Li2TaNbO6 (R3), neutral Nb-on-Li antisite (site 1 of 2), 40-atom cell by GGA-PBE (remark: doubtful) => largest local magnetic moment (spin contribution) 0.875 μB
Sc$_2$In$_2$GaN$_5$ (R3m), neutral N$_{i}$ center, 30 atoms per supercell by GGA-PBEsol => largest local magnetic moment (spin contribution) 0.133 μB
CuZn$_2$As$_2$O$_8$ (P$\bar{1}$) by PBEsol+U => largest local magnetic moment (spin contribution) 0.677 μB
WTi3O8 (Cmmm) by r2SCAN meta-GGA => largest local magnetic moment (spin contribution) 0.432 μB
sodium chromium disulfide (NaCrS$_2$) (R$\bar{3}$m), with -3% equibiaxial strain applied parallel to (0001) by WC => largest local magnetic moment (spin contribution) 2.983 μB; vs measured: unstrained NaCrS2 (R-3m): ordered moment = 2.48 μB (for Cr, powder neutron diffraction)
barium titanate (BaTiO$_3$) (Pm), neutral V$_{Ba}$ center, 30 atoms per supercell by r2SCAN meta-GGA => largest local magnetic moment (spin contribution) 0.235 μB
Cs6Cl5Br (Cmmm), neutral Cl vacancy (site 2 of 3), 24-atom cell by GGA-PBEsol => largest local magnetic moment (spin contribution) 0.006 μB
LiCo$_3$O$_6$ (C2/m) by WC => largest local magnetic moment (spin contribution) 0.539 μB
ilmenite nickel titanate, (0001) surface, 13.8 Å slab by PBEsol+U => largest local magnetic moment (spin contribution) 1.702 μB
Na$_4$Li$_2$MnCl$_8$ (I4/mmm) by HSE06 hybrid DFT => largest local magnetic moment (spin contribution) 4.507 μB
AuBe5-type ZrNi$_5$ (F$\bar{4}$3m) by AM05 => largest local magnetic moment (spin contribution) 0.172 μB
MgFe2O4 (Fd-3m) by r2SCAN meta-GGA (remark: not the ground state) => largest local magnetic moment (spin contribution) 4.148 μB; vs measured: ordered moment = 3.89 μB (spinel, for Fe, Fe3+ on tetrahedral A site, 14 mol% Mg on A sites, neutron diffraction)
Ba2FeNiF8 (Cm) by GGA-PBEsol => largest local magnetic moment (spin contribution) 3.762 μB
ordered MnSe$_{0.5}$Te$_{0.5}$ (R3m), (11$\bar{2}$0) surface, 4.2 Å slab by GGA-PBEsol (remark: not the ground state) => largest local magnetic moment (spin contribution) 4.167 μB
Mg3NiF8 (P2/m) by MS2 => largest local magnetic moment (spin contribution) 1.776 μB
Ge3SiO8 (P2), Bi substituting for Ge (site 1 of 3), 1 in 6 by mBJ => largest local magnetic moment (spin contribution) 0.208 μB